First-principles data

crystal, theory, remark, Cahill-Watson-Pohl minimum thermal conductivity at T = 300 K [W m-1 K-1], high-T Cahill-Watson-Pohl minimum thermal conductivity [W m-1 K-1], longitudinal wave velocity [km/s], shear wave velocity [km/s]
Si0.3Ga0.26Zn0.25W0.19Ox glass, r²SCAN+rVV10, a learned potential made the glass, 0.78, 0.84, 4.15, 2.31
Si0.5Al0.29Zr0.21Ox glass, r²SCAN+rVV10, a learned potential made the glass, 1.1, 1.3, 5.77, 3.41
"Hf-Lu-O-N glass (cation ratio Hf:Lu = 83:17, N/(N+O) = 0.5)", r²SCAN+rVV10, a learned potential made the glass, 0.88, 0.98, 4.73, 2.48
amorphous Ge37S50Se13, r²SCAN+rVV10, a learned potential made the glass; its conductivities tend to be high, 0.37, 0.38, 2.87, 1.63